DFT results

| crystal | system | functional | ⟨Cd–S⟩ [Å] | shortest intermolecular S···H distance [Å] | shortest intermolecular C···H distance [Å] | shortest intermolecular S···C distance [Å] | shortest intermolecular Cd···C distance [Å] |
|---|---|---|---|---|---|---|---|
| solid Cd2(S2CNEt2)4 | molecular crystal, space group P21/c, 2 formula units per primitive cell | rev-vdW-DF2 | 2.652 | 2.71 | 2.66 | 3.60 | 3.87 |